Calculated properties

r²SCAN with the RPA's correction gives a neutral O vacancy in MgTa2O6 (space group P42/mnm) a RPA-corrected oxygen vacancy formation energy of 6.86 eV.
r²SCAN+rVV10 gives MnGe2Se4 (space group P-1) a K_0 of 30 GPa.
r²SCAN+rVV10 gives the (100) surface plane of orthorhombic AgInS2 a γ_surf of 0.55 J m-2.
DFT (r2SCAN) predicts that the (11-23) surface plane of Sr3Co2O6 (space group R-3c) has a γ_surf of 0.95 J m-2.
first-order quasi-harmonic phonons in HSE06 (with r²SCAN's k-mesh correction) predicts that Ba3(BO3)As (space group P6_3/mmc) has a fraction of the positive expansion contribution compensated by NTE modes (mode Grüneisen parameter γ_i < 0) at 300 K, calculated with HSE06 of 0.00 %, a HSE06 a-axis CTE at 300 K of 9.3 ppm/K, a HSE06 α_b at 300 K of 9.3 ppm/K, a HSE06 linear thermal expansivity parallel to c at T = 300 K of 25.1 ppm/K, a minimum linear thermal expansion coefficient over all directions at 300 K (HSE06) of 9.3 ppm/K and a highest linear CTE in any direction at 300 K from HSE06 of 25.1 ppm/K.
DFT-PBEsol gives V2InC (space group P6_3/mmc) a magnetic moment of 0.00 μB/atom.
r²SCAN+rVV10 gives the (111) surface plane of Zr8C3N2 (space group C2/m) a γ_surf of 2.36 J m-2.
DFT (r2SCAN) predicts that CsBiF6 (space group R-3) has a single-particle level of the hole polaron measured from the VBM of 3.76 eV and a self-trapping energy of the hole polaron of 1.543 eV.
r²SCAN+U gives GdFe3(BO3)4 (space group P3_121) a volumetric swelling on lithium uptake of 8.3 %, an average Li insertion potential vs. Li metal of 1.77 V, a ΔE vs. competing phases (Li-filled host) of 93 meV/atom, an incorporated Li content x (atoms/f.u.) of 2 and a mean lithium binding energy at interstitial sites of 1.77 eV.
r²SCAN, against HSE06's band edges predicts that silicon in an interstitial position (Si_i) in olivine-type Ca2GeO4 has a depth ΔE of the deepest defect level from the closer of E_c and E_v of 2.12 eV.
DFT (r2SCAN) gives the (101) surface plane of SrBi2Ta2O9 (space group I4/mmm) a γ_surf of 1.02 J m-2.
DFT (r2SCAN) gives hexagonal NbB2 an average surface energy of the equilibrium crystal shape of 1.80 J m-2, a surface area fraction of the dominant form on the equilibrium crystal shape of 100 %, a Wulff shape flatness of 1.04, an elongation of the Wulff shape of 1, a Wulff shape sphericity Ψ of 0.88 and a formation energy of a 5 nm nanoparticle of -0.618 eV per atom.